- Ga5AlAsSb5 in No. 25, neutral gallium self-interstitial (Ga_i), 24-atom cell: PBEsol largest shift of a host atom 0.145 Å
- tantalum niobium nitride TaNb5N6 in No. 8, substitutional tin on the niobium site (SnNb) (site 1 of 5), 1 in 15: r²SCAN substitution energy 5.50 eV
- ordered Ga0.5Al0.5As in No. 156, substitutional titanium on the gallium site (TiGa) (site 3 of 3), 1 in 9: PBE (remark: doubtful: it includes the strain energy of another functional's geometry) substitution energy 0.55 eV
- CdSnPAs(11-20) in No. 160, 8.5 Å film: PBEsol ionization energy 4.93 eV